Calculated properties

When HF2⁻-mediated Si–O bond scission in the SiO2 model cluster Si(OH)F2-OSiH3 in water (2 additional explicit H₂O, etchant at 1 mol L⁻¹, associative reaction path) is calculated with PBE0-D3(BJ)/SMD//B3LYP-D4 (remark: this method missed its lab check), the Gibbs energy of the reactant complex relative to the separated reactants (25 °C) is 10.6 kJ/mol, the Gibbs energy of the first transition state relative to the separated reactants (Si-F forms, 25 °C) is 23.1 kJ/mol, the Gibbs energy of the first intermediate relative to the separated reactants (adduct, 25 °C) is -3.4 kJ/mol, the Gibbs energy of the second transition state relative to the separated reactants (Si-F forms and 3 H transfers, 25 °C) is 36.9 kJ/mol, the Gibbs energy of the second intermediate relative to the separated reactants (adduct, 25 °C) is -11.8 kJ/mol and the Gibbs energy of the third transition state relative to the separated reactants (3 H transfers, 25 °C) is 20.3 kJ/mol.
When aqueous-phase C5H2F6O2 (singlet, closed by a hydrogen bond from an acidic OH to another of its oxygens, protonated at carbonyl O; ligand, in any protonation state: hexafluoroacetylacetonate) is calculated with ωB97M-V/SMD//B3LYP-D4 with no outer waters, the HOMO energy is -10.153 eV, the LUMO energy (may be a diffuse state) is -0.490 eV, the continuum solvation energy is -0.7 kJ/mol and the dipole moment is 1.08 D.
When the formation of OH* and C* from COH* on the Si/Ti termination of C54-TiSi2(131) (cell axes ordered a < b < c) is calculated with RPBE//rev-vdW-DF2 (remark: not checked against measurements; the surface itself rearranges), the reaction energy (each species adsorbed separately) is -1.26 eV.
We ran r2SCAN+rVV10 on monoclinic (P21/c) HfO2 with uncompensated vacancies on 1.56% of the O sites (clamped to the polar phase's (111) plane at 0% biaxial strain, in its own lowest orientation, Hf32O63 cell) (remark: not checked against measurements; the monoclinic phase is strongly distorted) and found that its shortest edge of the pseudocubic cell is 5.045 Å, its middle edge of the pseudocubic cell is 5.163 Å and its longest edge of the pseudocubic cell is 5.382 Å.
We ran r2SCAN+rVV10 on the antipolar Pbca phase of Hf0.5Zr0.5O2 with Al substituted on 6.25% of the cation sites and 1.56% of the O sites vacant for charge compensation (-3% biaxial strain relative to the polar phase's (111) plane, lowest-energy orientation for this phase, one Hf15Zr15Al2O63 SQS cell) (remark: not checked against measurements) and found that its shortest edge of the pseudocubic cell is 4.940 Å, its middle edge of the pseudocubic cell is 5.015 Å and its longest edge of the pseudocubic cell is 5.180 Å.
We ran ωB97M-V/SMD//B3LYP-D4 with no outer waters on C5H7O2⁻ binding to [Co(H2O)6]³⁺ in water to give [Co(C5H7O2)(H2O)4]²⁺ with release of 2 H2O (ligand, in any protonation state: acetylacetonate) (remark: this method missed its lab check; the method's mean absolute error on like measurements is 8.1 log units; a ligand is largely a radical, so the oxidation state is only formal) and found that its log10 of the binding constant at 25 °C is 35.9 and its standard Gibbs energy of reaction at 25 °C is -205.0 kJ/mol.
When the gas-phase dissociation InH2(NHtBu) → InH(NHtBu) + H is calculated with PBE0-D3(BJ)//ωB97X-D3(BJ) (remark: not checked against measurements), the bond dissociation energy at 0 K is 2.91 eV.
We ran PBEsol ΔSCF on r2SCAN geometries on a Pt atom (bonded to 9 Pt at 2.71 to 3.12 Å and 1 Hf at 2.80 Å; 0.3 Å outside the electrode's outer plane) in a stack of monoclinic HfO2(010) between Pt(111) electrodes (remark: atoms' shifts narrowly missed their lab check; one small model of the interface) and found that its core-level Pt 4f binding-energy shift (relative to the mean line inside the electrode) is -0.01 eV, its initial-state part of the Pt 4f shift (relative to the mean line inside the electrode) is -0.34 eV and its final-state (screening) part of the Pt 4f shift (relative to the mean line inside the electrode) is 0.33 eV.
When an isolated slab with 4 metal-atom layers built from bulk P42/nmc Hf0.5Zr0.5O2 in the (110) orientation (indices in the a, b, c = 3.6, 3.6, 5.2 Å setting, Hf/Zr alternating plane by plane, after adsorption of 2 H2O per side per 26 Å² cell) is calculated with r2SCAN+rVV10 (remark: not checked against measurements; sensitive to the arrangement of H; the k-mesh can miss a band edge), the electron affinity (from the bulk band edge, mean of both faces) is 1.10 eV.
We ran ωB97M-V//ωB97X-D3(BJ) on the gas-phase dissociative ionization e⁻ + ZnF(acac) → Zn(acac)⁺ + F + 2 e⁻ (acac: acetylacetonato) (remark: not checked against measurements) and found that its thermochemical threshold energy at 0 K is 12.10 eV.
We ran LAK on r2SCAN geometries on an O atom (bonded to 3 In and 1 Ga at 2.02 to 2.30 Å) in amorphous In-Ga oxide (In:Ga = 3:1) (defect-free, quenched sample 3) (remark: such values missed their lab check; a learned potential made the glass) and found that its quadrupole coupling C_Q of ¹⁷O is 1.76 MHz.
When an O atom (bonded to 3 In and 1 Ga at 1.87 to 2.53 Å) in amorphous phase of InGaZnO4 (270 K/ps quench) (melt-quench model no. 2, without defects) is calculated with r2SCAN with semicore states (remark: such values missed their lab check; a learned potential made the glass), the quadrupole coupling C_Q of ¹⁷O is 3.08 MHz.
When a superlattice built from repeated rutile TiO2/GeO2 (110) bilayers (2 and 2 cation planes in turn, stress-free, space group Pmma, the ideal rutile cell's axes a ≤ b) is calculated with LDA (remark: the same calculation in PBEsol on the r2SCAN+rVV10 structure missed its lab check), the optical permittivity along a is 5.66, the optical permittivity along b is 5.66 and the optical permittivity along c is 6.75.
When oxygen interstitial (O_i) in amorphous In2O3 (site that forms a peroxide in charge state 0, with O–In bond lengths of 2.16 and 2.22 Å for one O and 2.11, 2.33 and 2.53 Å for the other) is calculated with HSE06 (remark: a learned potential made the glass; not checked against measurements, and a related check on crystals missed; a single hole may be bound too weakly; one site in one model), the transition level below conduction band (0/-1) is -0.08 eV, the transition level below conduction band (-1/-2) is 0.65 eV, the transition level above valence band (0/-1) is 2.11 eV and the transition level above valence band (-1/-2) is 1.38 eV.
When a surface O atom (bonded to Si, and to Zr of the adsorbate; 0.4 Å below the adsorbate-free surface's top heavy atom) beside reacted Zr(NEtMe)4 (split into C9H24N3Zr (on O and Si) and C3H8N (on Si)) on dehydrated amorphous SiO2 with strained, exposed Si sites and 1.4 free OH/nm² (adsorbed at an areal density of 0.69/nm²) is calculated with HSE06 ΔSCF on r2SCAN+rVV10 geometries (remark: its lab check passed, but had no case like this; one small patch, and a learned potential made the glass; the surface is metastable, as it has a lower form; other products may be lower), the core-level O 1s binding energy (from the vacuum level of the adsorbate-free surface, calibrated to one measured line) is 535.34 eV and the core-level O 1s binding-energy shift (relative to the substrate's own line) is -2.82 eV.
When tetrakis(dimethylamido)hafnium adsorbed on bare CoSi2(111), ending in a Si-Co-Si trilayer (1.10 nm² cell) is calculated with transition-state theory on rev-vdW-DF2//r2SCAN+rVV10 (remark: not checked against measurements), the Arrhenius activation energy of molecular desorption (250 °C) is 2.95 eV, the log10 of the rate constant of molecular desorption in s⁻¹ (150 °C) is -10.3, the log10 of the rate constant of molecular desorption in s⁻¹ (250 °C) is -3.5, the log10 of the rate constant of molecular desorption in s⁻¹ (350 °C) is 1.0 and the log10 of the rate constant of molecular desorption in s⁻¹ (450 °C) is 4.3.
When an O atom (of a hydroxyl; neighbours Zn at 2.05 Å (which has 4 O), Zn at 2.05 Å (4 O), Zn at 2.15 Å (4 O); H at 0.987 Å; 0.99 Å from the defect) at interstitial H (charge +1; as a hydroxyl; nearest metals Zn at 2.5 Å, Zn at 2.5 Å, Zn at 2.6 Å, Zn at 2.7 Å and Ga at 3.2 Å) in amorphous InGaZnO_x (In/Ga/Zn molar ratio 1/1/4) (convolved with a 1 eV broadening function, energies calibrated on the observed peak of ZnO) is calculated with r2SCAN with a full core hole (remark: such values missed their lab check; a learned potential made the glass), the onset of the O K-edge absorption (where the cross-section reaches 0.25 Mb) is 533.59 eV, the centroid of the O K-edge absorption (over 528 to 548 eV) is 539.23 eV, the peak energy of the O K-edge absorption (1st of 3 peaks) is 537.0 eV, the peak energy of the O K-edge absorption (2nd of 3 peaks) is 539.0 eV and the peak energy of the O K-edge absorption (3rd of 3 peaks) is 542.6 eV.
When β-Ga2O3 (C2/m) with 2.78% H occupancy of the O sublattice (N_H = 1.6×10²¹ cm⁻³) (neutral dopant in a periodic supercell, site coordinated by 3 Ga (1 tetrahedral), undoped r2SCAN lattice parameters, Cs site symmetry, without SOC) is calculated with TASK on r2SCAN geometries (remark: the same calculation in HSE06 missed its lab check; another form is close in energy, and other methods may prefer it), the rise of the absorption edge (undoped host with as many electrons in rigid bands) is 1.293 eV, the optical effective mass (undoped host with as many electrons in rigid bands) is 0.492 m_e and the unscreened plasma energy (undoped host with as many electrons in rigid bands) is 2.11 eV.
When one H2O molecule on free-standing monolayer 1H-WSe2 with two Se vacancies, one in each face and as close as they can be (dissociated and chemisorbed) is calculated with HSE06-D3(BJ) on r2SCAN+rVV10 geometries (remark: one such state, which may not be the lowest), the calculated gap between the filled and empty levels at Γ (in a periodic sheet of 79 atoms) is 1.59 eV.
When gaseous Si(NEt2)(OMe)2 (name: (diethylamido)dimethoxosilicon) is calculated with binary-encounter-Bethe (BEB) theory on Hartree-Fock orbitals with an ωB97M-V threshold (remark: not checked against measurements), the peak total electron-impact ionization cross section is 23.8 Å² and the electron energy at the peak of the ionization cross section is 79 eV.
When the removal of one surface atom as IrI(g) on I-covered Ir(111) at a coverage of 7.9 I atoms/nm², starting from the clean surface (0.76 nm² supercell) is calculated with RPBE//r2SCAN+rVV10 (remark: not checked against measurements; an upper bound), the removal energy (at the easiest site found, with any ligands taken from the surface) is 4.57 eV.
We ran rev-vdW-DF2 on the reaction Al(C2H5)3Cl* + Ta(CH3)3Cl* → Ta(C2H5)(CH3)3Cl* + Al(C2H5)2Cl* on Al-terminated Al3Ta(110) (remark: the barrier may be too low, as DFT didn't follow the whole path; a much lower path may exist; an earlier saddle may be higher) and found that its Al-C distance in the transition state (breaking bond) is 3.04 Å, its C-Ta distance in the transition state (forming bond) is 2.91 Å, its magnitude of the transition state's imaginary frequency (rigid slab) is 86 cm-1, its net Bader charge on the adsorbate in the transition state is -2.09 e and its zero-point correction to the forward barrier is 0.07 eV.
We ran ωB97M-V//PBE0-D3(BJ) on the gas-phase reaction SiF3I → SiF2I + F and found that its bond dissociation enthalpy at 298 K is 653.3 kJ/mol, its Gibbs energy of reaction at 298 K and 1 bar is 607 kJ/mol, its Gibbs energy of reaction at 500 K and 1 bar is 575 kJ/mol and its Gibbs energy of reaction at 700 K and 1 bar is 543 kJ/mol.
We ran r2SCAN ΔSCF on an As_Ga center in CuAu-I ordered GaInAs2 (In and Ga in alternate (001) planes (the real alloy is mostly random), charge +2, atom: Ga with 4 As at 2.46 to 2.56 Å, 4.2 Å from the defect) (remark: such values missed their lab check, which had only other elements; one k-point can split like atoms by about 0.3 eV) and found that its core-level Ga 2p binding-energy shift (relative to the perfect crystal) is 0.47 eV, its initial-state part of the Ga 2p shift (relative to the perfect crystal) is 0.49 eV and its final-state (screening) part of the Ga 2p shift (relative to the perfect crystal) is -0.02 eV.